Simulation summary

[DFT (r2SCAN)] Ti₂CuAl₃ (P6₃/mmc), neutral Al vacancy (V_Al), 36-atom supercell: mean outward shift of the defect site's first shell of neighbours = -0.025 Å, largest shift of a host atom = 0.175 Å
[DFT (r2SCAN)] HfTi₃Ni₃Si₅ (Pm), neutral Si vacancy (V_Si) (next to 2 Hf, 6 Si and 4 Ti), 24-atom supercell: mean outward shift of the defect site's first shell of neighbours = -0.019 Å, largest shift of a host atom = 0.249 Å
[DFT (r2SCAN)] SnGe₄S₂Te₃ (Cm), neutral Te vacancy (V_Te) (site 3 of 3), 30-atom supercell: mean outward shift of the defect site's first shell of neighbours = -0.330 Å, largest shift of a host atom = 1.169 Å
[DFT (r2SCAN)] InGeI₃ (Cmcm), neutral I vacancy (V_I) (site 2 of 2), 30-atom supercell: mean outward shift of the defect site's first shell of neighbours = 0.154 Å, largest shift of a host atom = 0.287 Å
[DFT (r2SCAN)] Bi₂FeAlO₆ (R3̄), neutral Fe-on-Bi antisite (Fe_Bi), 40-atom supercell (remark: not the ground state): mean outward shift of the defect site's first shell of neighbours = -0.160 Å, largest shift of a host atom = 0.355 Å
[DFT (r2SCAN)] Sc₆NiZn₅ (Cmmm), neutral Sc vacancy (V_Sc) (next to 1 Ni, 6 Sc and 7 Zn), 36-atom supercell: mean outward shift of the defect site's first shell of neighbours = -0.073 Å, largest shift of a host atom = 0.331 Å
[DFT (r2SCAN)] TiSn₃S₆Se₂ (C2), neutral Sn-on-Se antisite (Sn_Se), 24-atom supercell: mean outward shift of the defect site's first shell of neighbours = 0.165 Å, largest shift of a host atom = 0.491 Å
[DFT (r2SCAN)] ZrIr7 (Fm-3m), neutral Ir vacancy (next to 12 Ir), 32-atom cell: mean outward shift of the defect site's first shell of neighbours = 0.013 Å, largest shift of a host atom = 0.013 Å
[DFT (r2SCAN)] TiAl₆ (C2/m), neutral Al vacancy (V_Al) (next to 12 Al), 56-atom supercell: mean outward shift of the defect site's first shell of neighbours = -0.014 Å, largest shift of a host atom = 0.070 Å
[DFT (r2SCAN)] TaReSi (P31m), neutral Re-on-Si antisite (Re_Si) (6-fold site), 27-atom supercell: mean outward shift of the defect site's first shell of neighbours = 0.134 Å, largest shift of a host atom = 0.219 Å
[DFT-PBEsol] MgYSc₂Cu₄ (R3̄m), neutral Sc vacancy (V_Sc), 32-atom supercell: mean outward shift of the defect site's first shell of neighbours = -0.077 Å, largest shift of a host atom = 0.674 Å
[DFT-PBEsol] triiron silicide (P4/mmm), neutral Fe-on-Si antisite (Fe_Si), 32-atom supercell: mean outward shift of the defect site's first shell of neighbours = 0.016 Å, largest shift of a host atom = 0.039 Å
[DFT (r2SCAN)] Zr₃Ir₂RhAl₃ (P31m), neutral Al-on-Zr antisite (Al_Zr), 27-atom supercell: mean outward shift of the defect site's first shell of neighbours = -0.079 Å, largest shift of a host atom = 0.318 Å
[DFT (r2SCAN)] TiRh₅As (P4/mmm), neutral As vacancy (V_As), 28-atom supercell: mean outward shift of the defect site's first shell of neighbours = -0.071 Å, largest shift of a host atom = 0.073 Å
[DFT (r2SCAN)] In7GaAs7Sb (Cm), neutral As vacancy (site 4 of 5), 32-atom cell: mean outward shift of the defect site's first shell of neighbours = -0.225 Å, largest shift of a host atom = 0.652 Å
[DFT (r2SCAN)] Ir3Cu (C2/m), neutral Ir vacancy (next to 3 Cu and 9 Ir), 36-atom cell: mean outward shift of the defect site's first shell of neighbours = -0.034 Å, largest shift of a host atom = 0.089 Å